DFT results

The (010) surface of Au3Sb2 (Ibam) (22.7 Å film) was studied in SCAN+rVV10 (remark: doubtful: it includes the strain energy of another functional's geometry), where its surface energy σ equals 0.70 J/m^2.
The (11-20) surface of TlCdSbBr6 (P312) (7.1 Å film) was studied in DFT (PBEsol), where its surface energy σ equals 0.10 J/m^2.